Simulation summary

| Compound | System | Functional | Remark | Result |
|---|---|---|---|---|
| SiH₃Cl/W(110) adsorption system | - | optB88-vdW//rev-vdW-DF2 | the same calculation in rev-vdW-DF2 missed its lab check; some starts fell apart, so it may be short-lived | adsorption energy E_ads (negative = bound) -2.51 eV; ΔEf (vs. SiH₄(g), HCl(g), H₂(g)) -3.30 eV |
| SiI3OC(CH3)(CHC(CH3)(O)) adsorbed on Si-terminated IrSi(011) (axes b < a < c) | - | optB88-vdW//rev-vdW-DF2 | the same calculation in rev-vdW-DF2 missed its lab check; a lower, chelated state may have been missed | adsorption energy E_ads (negative = bound) -2.63 eV; formation energy w.r.t. CH₄(g), H₂O(g), SiH₄(g), HI(g) and H₂(g) 0.06 eV |
| Ni/Si-terminated NiSi(111) with adsorbed cyclo-CH(SiI₃)CHCHCHCH | - | optB88-vdW//rev-vdW-DF2 | the same calculation in rev-vdW-DF2 missed its lab check | adsorption energy E_ads (negative = bound) -2.13 eV; formation energy ΔEf with respect to gaseous HI, SiH₄, CH₄ and H₂ 1.58 eV |
| Si(nPr)(OMe)3 adsorbed on hydroxylated monoclinic HfO2(-111), with 2.3 terminal OH and 2.3 bridging OH per nm² | coverage 0.76 per nm², intact | rev-vdW-DF2//r2SCAN+rVV10 | not checked against measurements | adsorption energy (negative if bound) -1.86 eV |
| NH₃ on Co/Si-terminated CoSi(100) | - | optB88-vdW//rev-vdW-DF2 | the same calculation in rev-vdW-DF2 missed its lab check | adsorption energy E_ads (negative = bound) -1.21 eV |
| atomic Cl adsorbed on amorphous SiO2 with 4.1 F per nm² | coverage 0.69 per nm² | rev-vdW-DF2//r2SCAN+rVV10 | not checked against measurements; one small patch, and a learned potential made the glass; the surface is metastable, as it has a lower form | adsorption energy (negative if bound) -0.40 eV; binding energy relative to ½ Cl₂ (negative = more stable than ½ Cl₂) 1.01 eV |
| SnCl₄ on clean Si(100)-p(2×2) with buckled dimers | coverage 0.85 per nm², intact | r2SCAN+rVV10 | this method missed its lab check; partly dissociated, with a bond stretched by over 18%; at best metastable, as a reacted form is lower in r2SCAN+rVV10 | adsorption energy (negative if bound) -4.35 eV |
| BuNH2 adsorbed on hydroxylated anatase TiO2(001), with 4.7 terminal OH per nm² | coverage 0.78 per nm², intact | r2SCAN+rVV10 | not checked against measurements; the real surface's reconstruction is left out; at best metastable, as a reacted form is lower in r2SCAN+rVV10 | adsorption energy (negative if bound) -1.24 eV |
| SiCl₂/Ir(111) adsorption system | - | r2SCAN+rVV10//rev-vdW-DF2 | the same calculation in rev-vdW-DF2 missed its lab check | adsorption energy E_ads (negative = bound) -4.19 eV; ΔEf (vs. HCl(g), SiH₄(g), H₂(g)) -4.10 eV |
| HfI₃ adsorbate on the Si termination of HfSi(210) (axis convention b < c < a) | - | r2SCAN+rVV10//rev-vdW-DF2 | the same calculation in rev-vdW-DF2 missed its lab check | adsorption energy E_ads (negative = bound) -4.55 eV; energy of formation from Hf(s), HI(g) and H₂(g) -6.94 eV |
| SiMe3(OEt) adsorbed on amorphous Al2O3 with 7.2 OH per nm² | coverage 0.90 per nm², intact | HSE06-D3//r2SCAN+rVV10 | not checked against measurements; one small patch, and a learned potential made the glass; the surface is metastable, as it has a lower form | adsorption energy (negative if bound) -1.21 eV |
| Ru(EtCp)2 adsorbed on a free sheet of graphene | coverage 0.77 per nm², intact | r2SCAN+rVV10 | not checked against measurements | adsorption energy (negative if bound) -0.66 eV |
| SiCl₂/Rh(111) adsorption system | - | r2SCAN+rVV10//rev-vdW-DF2 | the same calculation in rev-vdW-DF2 missed its lab check; the slab's lower magnetic state isn't used | adsorption energy E_ads (negative = bound) -4.01 eV; ΔEf (vs. HCl(g), SiH₄(g), H₂(g)) -3.92 eV |
| HfCl₄ on unpassivated, bare Al(111) | coverage 0.91 per nm², intact | r2SCAN+rVV10 | this method missed its lab check | adsorption energy (negative if bound) -0.88 eV |
| cyclo[CH₂CH₂CH₂CHCH] on the Si termination of tetragonal MoSi₂(112) | - | r2SCAN+rVV10//rev-vdW-DF2 | the same calculation in rev-vdW-DF2 missed its lab check | adsorption energy E_ads (negative = bound) -1.55 eV; E_form using CH₄ gas and H₂ gas as references 3.88 eV |
| GeH₄ on clean C54-TiSi₂(001) | coverage 0.64 per nm², intact | r2SCAN+rVV10 | not checked against measurements; partly dissociated, with a bond stretched by over 18%; the thin slab distorts; the surface is metastable, as it has a lower form; at best metastable, as a reacted form is lower in r2SCAN+rVV10 | adsorption energy (negative if bound) -0.58 eV |
| C₂H₄/Mo(111) adsorption system | - | optB88-vdW//rev-vdW-DF2 | the same calculation in rev-vdW-DF2 missed its lab check | adsorption energy E_ads (negative = bound) -1.48 eV; E_form using CH₄ gas and H₂ gas as references 0.83 eV |
| BH₂OCH(CH₂N(CH₃)₂)(CH₃) adsorbed at the (111) facet of Cu | - | r2SCAN+rVV10//rev-vdW-DF2 | the same calculation in rev-vdW-DF2 missed its lab check | adsorption energy E_ads (negative = bound) -1.06 eV; formation energy w.r.t. BH₃(g), H₂O(g), CH₄(g), NH₃(g) and H₂(g) 2.10 eV |
| atomic F adsorbed on TiN(111), with a full layer of O in the places of the next N, and H on one O in three | coverage 1.08 per nm² | rev-vdW-DF2 | not checked against measurements; an idealized termination; a bond of the surface opens | adsorption energy (negative if bound) -4.41 eV; binding energy relative to ½ F₂ (negative = more stable than ½ F₂) -3.23 eV |
| AlMe2Cl adsorbed on 4H-SiC(0001), with one OH on each top Si atom | coverage 1.02 per nm², intact | r2SCAN+rVV10 | not checked against measurements; an idealized termination; counts from the monomer, though the vapour can be largely dimers | adsorption energy (negative if bound) -1.03 eV |
| OH adsorbed on bare GaN(10-10) | coverage 1.01 per nm², intact | r2SCAN+rVV10 | not checked against measurements | adsorption energy (negative if bound) -2.91 eV |
| C₂H₄ on Al/Ni-terminated NiAl(110) | - | RPBE//rev-vdW-DF2 | the same calculation in rev-vdW-DF2 missed its lab check | adsorption energy E_ads (negative = bound) 0.11 eV; E_form using CH₄ gas and H₂ gas as references 2.53 eV |
| atomic oxygen adsorbate on unpassivated GaAs(110) | coverage 0.74 per nm² | r2SCAN+rVV10 | this method missed its lab check; a bond of the surface opens | adsorption energy (negative if bound) -4.38 eV; binding energy relative to ½ O₂ (negative = more stable than ½ O₂) -1.55 eV |
| SiH₄ on clean NiO(100) | coverage 0.73 per nm², intact | r2SCAN+rVV10 | not checked against measurements; no Hubbard U | adsorption energy (negative if bound) -0.86 eV |